Calculated properties

Calculations on the reaction H2* → 2 H* on Ru(0001) precovered with 1.3 PhEt per nm² (1.59 nm² cell, PhEt: ethylbenzene) with harmonic transition-state theory on r2SCAN+rVV10//rev-vdW-DF2 (remark: the same calculation in rev-vdW-DF2 missed its lab check on clean surfaces' barriers) yield a log₁₀ of the forward rate constant kf (s⁻¹) at 200 °C of 13.0, a log₁₀ of the forward rate constant kf (s⁻¹) at 300 °C of 13.1, a log₁₀ of the forward rate constant kf (s⁻¹) at 400 °C of 13.1, a log10 of the backward rate constant in site⁻¹ s⁻¹ at 300 °C and unit coverages of 7.6 and a log10 γ (reaction probability per gas-phase collision with the surface, no blocking by the layer, 300 °C) of 0.0.
With harmonic transition-state theory on rev-vdW-DF2, we obtain for *C2H5 + *O → *C2H4 + *OH on Ir(211) (remark: this method missed its lab check on barriers) a log10 k_fwd (s⁻¹ per site, unit coverages) at 200 °C of -1.2, a log10 k_fwd (s⁻¹ per site, unit coverages) at 300 °C of 1.2, a log10 k_fwd (s⁻¹ per site, unit coverages) at 400 °C of 3.0 and a log10 of the backward rate constant in site⁻¹ s⁻¹ at 300 °C and unit coverages of -2.0.
Calculations on *CH2CHO + *O → *CH2CO + *OH on Mo(110) with harmonic transition-state theory on RPBE//rev-vdW-DF2 yield a log10 k_fwd (s⁻¹ per site, unit coverages) at 200 °C of -3.2, a log10 k_fwd (s⁻¹ per site, unit coverages) at 300 °C of -0.3, a log10 k_fwd (s⁻¹ per site, unit coverages) at 400 °C of 1.7 and a log10 of the backward rate constant in site⁻¹ s⁻¹ at 300 °C and unit coverages of 6.6.
Calculations on the reaction Rh(MeCp)(chd)* + H* → Rh(chd)* + MeCpH* on Rh(111) (MeCpH: 1-methylcyclopentadiene, chd: 1,3-cyclohexadiene) with harmonic transition-state theory on rev-vdW-DF2 (remark: this method missed its lab check on barriers; the saddle is only one stage's, and another may be higher; DFT didn't follow the whole path; the saddle is mainly another motion than the bond's breaking) yield a log10 k_fwd (s⁻¹ per site, unit coverages) at 200 °C of 2.0, a log10 k_fwd (s⁻¹ per site, unit coverages) at 300 °C of 3.8, a log10 k_fwd (s⁻¹ per site, unit coverages) at 400 °C of 5.1 and a log10 of the backward rate constant in site⁻¹ s⁻¹ at 300 °C and unit coverages of -8.1.
With harmonic transition-state theory on r2SCAN+rVV10//rev-vdW-DF2, we obtain for the elementary step C2H5* → C2H4* + H* on Si-terminated MoSi2(10-11) (hexagonal phase) (remark: the same calculation in rev-vdW-DF2 missed its lab check on barriers; the surface itself rearranges) a log₁₀ of the forward rate constant kf (s⁻¹) at 200 °C of -0.7, a log₁₀ of the forward rate constant kf (s⁻¹) at 300 °C of 1.5, a log₁₀ of the forward rate constant kf (s⁻¹) at 400 °C of 3.1 and a log10 of the backward rate constant in site⁻¹ s⁻¹ at 300 °C and unit coverages of -0.5.
Calculations on the reaction MoO2(NH)Br* + H* → MoO2(NH)* + HBr* on Mo/N-terminated β-Mo2N(001) with harmonic transition-state theory on rev-vdW-DF2 (remark: this method missed its lab check on barriers; the program warned about an electronic state; only an estimate, as no saddle converged) yield a log10 k_fwd (s⁻¹ per site, unit coverages) at 200 °C of -16.3, a log10 k_fwd (s⁻¹ per site, unit coverages) at 300 °C of -10.8 and a log10 k_fwd (s⁻¹ per site, unit coverages) at 400 °C of -7.0.